Calculated properties

r²SCAN predicts that low-cristobalite aluminum phosphate has a √⟨u²⟩ per Cartesian component for Al at 0 K of 0.048 Å, a √⟨u²⟩ per Cartesian component for P at 0 K of 0.044 Å and a √⟨u²⟩ per Cartesian component for O at 0 K of 0.066 Å.
r²SCAN gives Zn5Au (Cm) an Au-site V_zz of 5.33 ×10²¹ V/m², a η of the EFG at Au of 0.39, a magnitude of the Au quadrupole coupling constant of 70.5 MHz and a highest-frequency Au NQR line of 36.1 MHz.
HSE06+SOC predicts that AgPtAsS2 (Cmc21) has an intrinsic a-axis thermopower at 300 K of 64 μV/K, an intrinsic a-axis thermopower at 900 K of -14 μV/K and a thermopower S (undoped, b direction, 300 K) of -430 μV/K.
r2SCAN+SOC predicts that AgNi6S8 (R-3) has a MCA constant of -0.0032 MJ/m³ and an E_MCA of -0.0008 meV per magnetic atom.
r²SCAN predicts that Ga3Y2 (Cmcm) has a magnetization M of 0.00 μ_B/atom.
HSE06 predicts that a native Ga interstitial (Ga_i) in GaMg2PN4 (Pmn2_1) has a trap level E_t − E_v (3+/+) of 2.14 eV and a trap depth E_c − E_t (3+/+) of 1.91 eV.
r2SCAN+rVV10 predicts that Rb8Br3Cl4 (C2/m) has an electron band mass of 0.79 m0.
r2SCAN+SOC gives Mn2TiGa (P4/mmm) a MCA constant of 0.77 MJ/m³, an E_MCA of 0.13 meV per magnetic atom, a magnetocrystalline anisotropy field μ₀H_A of 2.6 T, a magnetic hardness parameter κ of 1.30 and a theoretical limit of the magnetic energy product (BH)_max of 115 kJ/m³.
r²SCAN gives a neutral La-site vacancy (VLa) in CaCu5-type lanthanum pentanickel (under lanthanum-rich conditions) (remark: ends as Ni on La's site, 4.9 Å from a vacancy of Ni) a variation of the total magnetic moment of 3.5 μ_B.
r²SCAN predicts that Au3Pt2Ca8 (Cmmm) has a Pt-site V_zz of -4.73 ×10²¹ V/m² and a η of the EFG at Pt of 0.08.
r²SCAN predicts that PtZr2 (I4/mcm) has a Pt-site V_zz of -12.1 ×10²¹ V/m² and a η of the EFG at Pt of 0.00.
r²SCAN predicts that amorphous Al0.7Ca0.3O1.35 deposited on 4H-SiC (remark: a learned potential made the glass) has a mass density of the insulator of 2.845 g cm⁻³ and an electronic dielectric constant of the gate insulator of 2.716.
r2SCAN+rVV10 predicts that the 193Ir Mössbauer parameters of Ir2AuTe4 (Fd-3m) has a ΔE_Q(Ir) of -1.57 mm/s, an Ir-site V_zz of -10.2 ×10²¹ V/m² and a η of the EFG at Ir of 0.00.
r2SCAN+SOC predicts that FeZr2Ge (P2_1/m) has a Fe orbital moment for magnetization along [1 0 0.31] of 0.054 μ_B and a m_orb(Fe) for M ∥ b of 0.050 μ_B.
r²SCAN gives the 189Os Mössbauer spectrum of RbNaOs2O8 (C2/m) a signed quadrupole coupling constant (QCC) of Os of 19.07 mm/s, an Os-site V_zz of 26.8 ×10²¹ V/m² and a η of the EFG at Os of 0.11.
r²SCAN predicts that the 189Os Mössbauer parameters of OsMg2H4 (Cmcm) has a signed quadrupole coupling constant (QCC) of Os of -7.39 mm/s, an Os-site V_zz of -10.4 ×10²¹ V/m² and a η of the EFG at Os of 0.61.